Formula & Space group & System & Functional & Remark & Result \\
\hline
Na2MnTeO6 & No. 146 & point defect Cr_Mn, 1 out of 4 & HSE06 & - & computed electronic gap between occupied and empty levels 2.563 eV; total magnetization of the cell 11 μ_B; maximum atom-resolved spin moment 2.967 μ_B \\
BaLa3Mg10Si6 & No. 107 & - & MACE-MPA-0 (machine-learned potential) & - & transverse elastic wave velocity in the polycrystal 3.119 km s⁻¹; Debye temperature Θ_D from the average sound velocity 359.2 K \\
eta-Fe5Si3 & - & point defect Nb_Fe (8-fold site), 1 out of 20 & r2SCAN+rVV10 & doubtful: it includes the strain energy of another functional's geometry & substitution energy E_sub 1.46 eV \\
CoPt4Ni3Si4 & No. 6 & point defect V_Pt^0 (12-fold site), 24 atoms per supercell, pure elements as reference & r²SCAN & - & E_form 1.28 eV \\
ordered Cd0.5Zn0.5S0.625Te0.375 & No. 156 & point defect V_Te^0 (next to 4 Zn), supercell of 48 atoms & vdW-DF2 & - & total magnetization of the cell 0.044 μ_B; maximum atom-resolved spin moment 0.007 μ_B \\
Cs4Ta3BiO12 & Im-3m & - & PBEsol & - & density of states within about 0.4 eV of the Fermi energy 0.548 states/eV per atom \\
Cs2LuAgF6 & Fm-3m & (110) surface, 6.4 Å film & HSE06 & - & computed E_g 4.88 eV \\
CV2 & No. 164 & point defect Au_V, 1 out of 18 & r²SCAN & - & substitution energy E_sub 3.08 eV \\
ZrTeS4 & No. 10 & 2D sheet, 2 layers thick & r2SCAN+rVV10 & doubtful & direction-averaged hole mass m_h (harmonic mean) 0.179 m_e \\
Mg6In8Ga & No. 148 & - & r²SCAN & - & density of states within about 0.4 eV of the Fermi energy 0.367 states/eV per atom \\
Ni2Ge3O8 & No. 12 & (110)-oriented surface, t_film = 9.8 Å & HSE03 & - & ionisation energy 7.57 eV \\
CmAs & Fm-3m & (001) surface, 14.5 Å film & LDA & doubtful: it includes the strain energy of another functional's geometry & specific surface energy 0.90 J m-2 \\